Simulation summary

PET-OMat-S (machine-learned potential) run on AuBi in P63/mmc, (10-10) surface, 7.9 Å film finished: surface energy = 0.3 J/m²
AM05 run on K2CdSbH(100) slab in P2_1/m, monoclinic, film 14.1 angstroms in thickness (remark: doubtful: it includes the strain energy of another functional's geometry) finished: surface energy = 0.2 J/m²
DFT (r2SCAN) run on HfAg3(100) slab in P4/nmm, tetragonal, film 9.6 angstroms in thickness finished: surface energy = 1.4 J/m²
hybrid DFT (HSE06) run on In4SbTe3(100) slab in I4/mmm, tetragonal, film 15.3 angstroms in thickness (remark: doubtful: it includes the strain energy of another functional's geometry) finished: surface energy = 0.2 J/m²
WC run on Y2Ni6B(111) slab in Fm-3m, cubic, film 8.9 angstroms in thickness (remark: doubtful: it includes the strain energy of another functional's geometry) finished: surface energy = 1.5 J/m²
SevenNet-0 (machine-learned potential) run on BaMg3(0001) slab in P6_3/mmc, hexagonal, film 8.1 angstroms in thickness finished: surface energy = 0.4 J/m²
r2SCAN+SOC run on CaPtAl(010) slab in Pbcm, orthorhombic, film 15.1 angstroms in thickness (remark: doubtful: it includes the strain energy of another functional's geometry) finished: surface energy = 1.4 J/m²
WC run on ordered RbCl0.2I0.8(100) slab in Immm, orthorhombic, film 10.0 angstroms in thickness (remark: doubtful: it includes the strain energy of another functional's geometry) finished: surface energy = 0.2 J/m²
DFT (r2SCAN) run on ordered Hg0.8Zn0.2Se0.4Te0.6(11-20) slab in R3m, rhombohedral, film 6.6 angstroms in thickness finished: surface energy = 0.1 J/m²
DFT (LDA) run on Pd2Au2AgCu2(001) slab in C2/m, monoclinic, film 17.7 angstroms in thickness (remark: doubtful: it includes the strain energy of another functional's geometry) finished: surface energy = 1.8 J/m²
EAM (force field) run on Pt4NiAg(110) slab in P4/mmm, tetragonal, film 3.9 angstroms in thickness finished: surface energy = 2.3 J/m²
vdW-DF-C09 run on SrZnAsF(100) slab in P4/nmm, tetragonal, film 8.1 angstroms in thickness (remark: doubtful: it includes the strain energy of another functional's geometry) finished: surface energy = 1.0 J/m²
DFT-PBEsol run on ordered Ba0.25Sr0.75S(110) slab in P4/mmm, tetragonal, film 9.1 angstroms in thickness finished: surface energy = 0.4 J/m²
hybrid DFT (HSE06) run on MgY2CoO6 in R-3, (11-20) surface, 8.1 Å film (remark: doubtful: it includes the strain energy of another functional's geometry) finished: surface energy = 1.1 J/m²
PET-MAD-S 1.6+D3(BJ) (machine-learned potential) run on Cu2HgGeS2Se2 in Fmm2, (110) surface, 14.0 Å film finished: surface energy = 0.8 J/m²
MACE-MPA-0 (machine-learned potential) run on TaRh6Pt5 in Cmmm, (010) surface, 17.4 Å film finished: surface energy = 2.0 J/m²
DFT-PBEsol run on Zr2Ni4ZnAl(10-10) slab in P-3m1, trigonal, film 7.0 angstroms in thickness finished: surface energy = 2.5 J/m²
DFT-PBEsol run on Hf3RuCu2(110) slab in P4/mmm, tetragonal, film 9.1 angstroms in thickness finished: surface energy = 1.9 J/m²
DFT-PBEsol run on cubic ZrN(001) slab, film 20.5 angstroms in thickness finished: surface energy = 1.6 J/m²
BLYP run on BaAg5Zn2(100) slab in Immm, orthorhombic, film 10.4 angstroms in thickness (remark: doubtful: it includes the strain energy of another functional's geometry) finished: surface energy = 0.5 J/m²
SevenNet-l3i5 (machine-learned potential) run on CaTlSbCl6(11-20) slab in P312, trigonal, film 14.0 angstroms in thickness finished: surface energy = 0.1 J/m²
hybrid DFT (HSE06) run on KNaPdS2 in Cmc21, (010) surface, 16.5 Å film finished: surface energy = 0.5 J/m²
hybrid DFT (HSE06) run on PdAuIn2(110) slab in Fm-3m, cubic, film 9.4 angstroms in thickness (remark: doubtful: it includes the strain energy of another functional's geometry) finished: surface energy = 0.6 J/m²
HISS run on KTcO3(001) slab in P2_1/m, monoclinic, film 19.6 angstroms in thickness (remark: doubtful: it includes the strain energy of another functional's geometry) finished: surface energy = 0.1 J/m²
DFT (LDA) run on ordered Sc0.2In0.6Al0.2N(100) slab in Imm2, orthorhombic, film 5.1 angstroms in thickness (remark: doubtful: it includes the strain energy of another functional's geometry) finished: surface energy = 1.8 J/m²
DFT-PBEsol run on Mn2FeAs(110) slab in F-43m, cubic, film 6.0 angstroms in thickness (remark: doubtful) finished: surface energy = 2.1 J/m²
PET-OMat-S (machine-learned potential) run on AuZn in P213, (001) surface, 7.5 Å film finished: surface energy = 0.6 J/m²
r2SCAN+SOC run on IrRh2Pt(110) slab in P4/mmm, tetragonal, film 5.7 angstroms in thickness finished: surface energy = 2.6 J/m²
PET-OMat-S (machine-learned potential) run on BaMgS2(001) slab in Pmmn, orthorhombic, film 9.4 angstroms in thickness finished: surface energy = 0.4 J/m²
MS0 run on Ca2Rh(111) slab in Fm-3m, cubic, film 15.7 angstroms in thickness (remark: doubtful: it includes the strain energy of another functional's geometry) finished: surface energy = 0.5 J/m²
hybrid DFT (HSE06) run on Sc5ZrAu4(110) slab in P4/mmm, tetragonal, film 7.0 angstroms in thickness (remark: doubtful: it includes the strain energy of another functional's geometry) finished: surface energy = 1.3 J/m²
SevenNet-l3i5 (machine-learned potential) run on HfZr2Ga2(100) slab in P4/mbm, tetragonal, film 7.2 angstroms in thickness finished: surface energy = 1.6 J/m²